r2SCAN+rVV10 shifted to the HSE06 gap predicts that tetragonal RbPbI2F (P4/mmm) has a calculated absorption onset relative to the band gap of 0.02 eV, an E_onset (direct absorption, α = 10/μm) of 2.82 eV, a 589 nm absorption coefficient due to k-conserving transitions of 0.00 per μm and a photovoltaic efficiency limit of a 0.5 μm film from direct optical transitions of 19.4 %.